Calculated properties

Crystal; Space group; System; Theory; Remark; Result
Mo2 N3 V1; P-6m2, no. 187; (11-20)-plane biaxial strain: +1.6%; DFT (PBEsol); -; "length of lattice vector a 2.825 Å; unit cell dimension c 16.82 Å; mass density 8.251 g/cm3; average nearest-neighbor distance ⟨d_NN⟩ 2.125 Å; minimum first-shell coordination distance d_min of Mo 2.159 Å; first-shell Mo bond distance (max.) 2.187 Å"
C2 Si1 W1; P3m1, no. 156; -; DFT (r2SCAN); doubtful: it includes the strain energy of another functional's geometry; formation enthalpy 0.20 eV atom⁻¹
silver chromium disulfide; R3m, no. 160; -1% [0001] uniaxial strain; DFT (r2SCAN); -; average strain perpendicular to the loading direction 0.355 %
titanium orthosilicate; Cmmm, no. 65; (001)-plane biaxial strain: -0.75%; HSEsol; -; calculated band gap E_g 2.60 eV